crystal, symmetry, system, theory, remark, computed electronic band gap [eV], lab value
SrLaSi4, I-4m2, "(100) surface, 6.6 Å film", r²SCAN+SOC, -, 0.0, -
Ag2Tl2S3Te, P1, -, HSE06, -, 0.3, -
CuNb2O6, P-1, "(100) surface, 10.9 Å film", r²SCAN, not the ground state, 1.1, "CuNb2O6 (phase not stated): band gap = 1.9 eV (powder, p-type, solution combustion synthesis, calcined at 600 C)"
RhPt2Cu8 intermetallic, C2/m, "(100) face, 12.7 Å thick", HSE06, -, 0.0, -